DFT results

Crystal, Functional, Remark, Result
Cs (110) [Im3̄m] on a Cr₂AlC (101̄0) [P6₃/mmc] substrate, r2SCAN+rVV10, -, W_sep 0.840 J/m²; shortest film–substrate distance 3.10 Å; Φ(Cs) − Φ(Cr₂AlC) -2.30 eV
SrTiO₃ (100) [Pm3̄m] on a HfO₂ (001) [P4₂/nmc] substrate, r2SCAN+rVV10, -, W_sep 1.72 J/m²; shortest film–substrate distance 1.93 Å; interfacial dipole -0.958 eV
BaTe (100) [Fm3̄m] on an AlAs (100) [F4̄3m] substrate, r2SCAN+rVV10, -, W_sep 0.620 J/m²; shortest film–substrate distance 2.69 Å; interfacial dipole -1.83 eV
CuAl₂ (110) [I4/mcm] on a Ni₃Si (111) [Pm3̄m] substrate, r2SCAN+rVV10, -, W_sep 3.90 J/m²; shortest film–substrate distance 2.38 Å; Φ(CuAl₂) − Φ(Ni₃Si) -0.618 eV
P-6m2 NbN(10-10) on P63/mmc Cr2AlC(0001), r2SCAN+rVV10, -, W_sep 4.18 J/m²; shortest film–substrate distance 1.89 Å; Φ(NbN) − Φ(Cr₂AlC) 0.937 eV
"AlGaAs (Al content 87.5%)/AlGaAs (Al content 18.75%) interface, coherently strained to (001)-oriented GaAs", HSE06+SOC, -, conduction band offset (Al₀.₁₈₇₅Ga₀.₈₁₂₅As relative to Al₀.₈₇₅Ga₀.₁₂₅As) -0.0296 eV; valence band offset (Al₀.₈₇₅Ga₀.₁₂₅As relative to Al₀.₁₈₇₅Ga₀.₈₁₂₅As) -0.401 eV; calculated E_g(Al₀.₈₇₅Ga₀.₁₂₅As) 1.96 eV; calculated E_g(Al₀.₁₈₇₅Ga₀.₈₁₂₅As) 1.53 eV
C2/m TaSb2(001) on Pmc21 AlInN2(110) [wurtzite (10-10)], r2SCAN+rVV10 with HSE06 band edges, this method failed a lab check: a barrier's change between two metals on one substrate, n-type Schottky barrier 0.161 eV; p-type Schottky barrier 2.35 eV
"InGaAs (In content 43.75%)/In₀.₂₅Al₀.₅₆₂₅Ga₀.₁₈₇₅As interface, coherently strained to (001)-oriented In₀.₂₅Al₀.₇₅As", HSE06+SOC, -, conduction band offset (In₀.₂₅Al₀.₅₆₂₅Ga₀.₁₈₇₅As relative to In₀.₄₃₇₅Ga₀.₅₆₂₅As) 0.629 eV; valence band offset (In₀.₄₃₇₅Ga₀.₅₆₂₅As relative to In₀.₂₅Al₀.₅₆₂₅Ga₀.₁₈₇₅As) 0.354 eV; calculated E_g(In₀.₄₃₇₅Ga₀.₅₆₂₅As) 0.743 eV; calculated E_g(In₀.₂₅Al₀.₅₆₂₅Ga₀.₁₈₇₅As) 1.73 eV
bilayer Nb4Co2PdSe12, r2SCAN+rVV10, this method failed a lab check: work of separation, work of separation W_sep 0.351 J/m²
NaCl (100) [Fm3̄m]/Nd₂O₂Te (102) [I4/mmm] interface, r2SCAN+rVV10 with HSE06 band edges, 4f levels left out, valence band offset (NaCl relative to Nd₂O₂Te) -3.99 eV; conduction band offset (NaCl relative to Nd₂O₂Te) 0.519 eV
a-Al₂O₃–TiTl interface, r2SCAN with HSE06 band edges, a learned potential made the glass; doubtful, p-type Schottky barrier 4.47 eV
a-ZrO₂–CrTa interface, r2SCAN with HSE06 band edges, a learned potential made the glass; doubtful, p-type Schottky barrier 3.94 eV